Calculations on the (010) face of TiPt₂ (Immm) (9.4 Å film) with HSE03+SOC yield a calculated bandgap energy of 0.00 eV.
Calculations on the (100) face of MnPtCu₂ (I4/mmm) (5.5 Å film) with r2SCAN+rVV10 yield a calculated bandgap energy of 0.00 eV.
With HSEsol+SOC, we obtain for the (001) face of ordered Si₀.₅Ge₀.₅ (Pmma) (16.6 Å film, hydrogen-capped) a calculated bandgap energy of 1.30 eV. In experiments on Si0.5Ge0.5 (alloy, amorphous), the optical gap is 1.43 eV (film, hydrogenated a-Si,Ge:H, about 50 at.% Ge, magnetron sputtered, Tauc plot).
With HSE06, we obtain for YScAlIn₃Te₆ (C2) a calculated bandgap energy of 0.00 eV.
With HISS, we obtain for the (110) face of ordered Mg₀.₅Zn₀.₅Sc (P4/mmm) (9.4 Å film) a calculated bandgap energy of 0.00 eV.
Calculations on the (110) face of YPdNiIn (F-43m) (4.6 Å film) with HSEsol+SOC yield a calculated bandgap energy of 0.00 eV.
Calculations on the (010) surface of AgGaSTe (Cc) (4.2 Å film) with HSE06 yield a calculated bandgap energy of 2.95 eV.
With HSE06, we obtain for the (110) face of CmO₂ (Fm-3m) (9.5 Å film) (remark: doubtful) a calculated bandgap energy of 0.00 eV.
With WC, we obtain for BaPdP (I4₁md) a calculated bandgap energy of 0.00 eV.
Calculations on the (100) face of CaRh₂Si₂ (I4/mmm) (8.1 Å film) with rVV10 yield a calculated bandgap energy of 0.00 eV.
With HSE06, we obtain for the (11-20) face of beta-uranium disilicide (10.0 Å film) a calculated bandgap energy of 0.00 eV.
With HISS, we obtain for the (110) face of Sc₅CN₄ (I4/m) (10.1 Å film) a calculated bandgap energy of 0.00 eV.
Calculations on Mg₄HfAg₅ (P4/mmm) with HSE06 yield a calculated bandgap energy of 0.00 eV.
With PBEsol, we obtain for the (11-20) face of WRuNiSi₃ (R3m) (7.8 Å film) a calculated bandgap energy of 0.00 eV.
Calculations on ordered Sr₁.₂₅Ca₀.₇₅Ni (P1) with HSE06 yield a calculated bandgap energy of 0.00 eV.
Calculations on the (100) surface of YbAg2Si2 (I4/mmm) (4.1 Å film) with HISS yield a calculated bandgap energy of 0.00 eV.
Calculations on Al5S8 (F-43m) with HSE06 yield a calculated bandgap energy of 0.00 eV.
Calculations on Ti₂NbSn (Ama2) with PBEsol yield a calculated bandgap energy of 0.00 eV.
Calculations on the (001) face of VSn (I4/mmm) (7.4 Å film) with rSCAN yield a calculated bandgap energy of 0.00 eV.
Calculations on Y₅AuTe₄ (I4/m) with HSEsol yield a calculated bandgap energy of 0.00 eV.
Calculations on the (11-20) surface of BaCeN2 (P63/mmc) (3.6 Å film) with PBEsol (remark: doubtful: this method may have relaxed the cell to another structure than the given one) yield a calculated bandgap energy of 0.31 eV.
Calculations on ordered AgAl₀.₅Ga₀.₅S₂ (C2/m) with PBEsol yield a calculated bandgap energy of 1.02 eV.
Calculations on the (010) face of AgZnGaTe₃ (Cm) (10.8 Å film) with SCAN yield a calculated bandgap energy of 1.44 eV.
Calculations on a (10-10)-oriented film of SrLa₂Cu₆ (about 13 Å thick ({11-20} on the underlying hexagonal axes), with Li for the outermost Cu) with HISS yield a calculated bandgap energy of 0.00 eV.